crystal & symmetry & system & theory & remark & quadrupolar coupling constant χ of oxygen-17 [MHz] & EFG asymmetry (V$_{xx}$ − V$_{yy}$)/V$_{zz}$ \\
\hline
monoclinic hafnia & #14 & substitutional Si on the Hf site next to substitutional F on the O site, charge 0, spin 1/2, on the O site with 3 Hf at a mean 2.08 Å, about C1 symmetry, nucleus: O with 3 Hf at 2.09 to 2.16 Å, 2.49 Å from the atom with the most spin & HSE06 & the sign means little, as η is near 1 & 0.47 & 0.97 \\